Calculated properties

Ca2ZnAl6 [C2/m, #12]
functional: PBEsol
compression modulus: 61 GPa

Cd3ZnTe4 [Pm, #6]
functional: PBEsol
compression modulus: 43 GPa

Na2CdGeS4 [I-42m, #121]
functional: MACE-MPA-0 (machine-learned potential)
compression modulus: 34 GPa

CdBi2PbO6 [R3, #146]
functional: SevenNet-l3i5 (machine-learned potential)
compression modulus: 83 GPa

TaMoCN [P-3m1, #164]
functional: PET-MAD-S 1.6 (machine-learned potential)
compression modulus: 272 GPa

NaLaSnO4 [P4/nmm, #129]
functional: MACE-MPA-0 (machine-learned potential)
compression modulus: 102 GPa

Ta4Al3GaB4 [Cm, #8]
functional: MACE-MPA-0 (machine-learned potential)
compression modulus: 213 GPa

BaSrMgAs2 [Cmc21, #36]
functional: PBEsol
compression modulus: 40 GPa

MgSnF6 [P312, #149]
functional: vdW-DF2
compression modulus: 50 GPa

ZrW3O8 [P1, #1]
functional: PET-MAD-S 1.6 (machine-learned potential)
compression modulus: 232 GPa

Rb3AgI4 [Cmmm, #65]
functional: PBEsol
compression modulus: 10 GPa

TiPd2Sn [P4/mmm, #123]
functional: PET-OMAD-S (machine-learned potential)
compression modulus: 140 GPa

ZrCuAl2 [P4/mmm, #123]
functional: PBEsol
compression modulus: 120 GPa

Ti3S2O4 [C2/m, #12]
functional: rVV10
compression modulus: 49 GPa

SrCaSi [P42/mmc, #131]
functional: PBEsol
compression modulus: 34 GPa

LiHfRhPb [F-43m, #216]
functional: PBEsol
compression modulus: 132 GPa

Ca2Co3Pt [R-3m, #166]
functional: PBEsol
compression modulus: 112 GPa

CuCd2GaTe4 [I-4]
functional: LDA
compression modulus: 52 GPa

Ga4AsP2Sb [I-4, #82]
functional: PET-OMat-S (machine-learned potential)
compression modulus: 61 GPa

Ti6SiSn2 [P-62m]
functional: PET-MAD-S 1.6 (machine-learned potential)
compression modulus: 110 GPa

CsCdP [P4/nmm]
functional: PBEsol
compression modulus: 22 GPa

LaGdLu2Co4Si4 [Imm2, #44]
functional: MACE-MPA-0 (machine-learned potential)
compression modulus: 92 GPa

BaC2N2Se2 [C2/c, #15]
functional: PBEsol
compression modulus: 19 GPa

Ni8SnGe [C2/m, #12]
functional: PBEsol
compression modulus: 175 GPa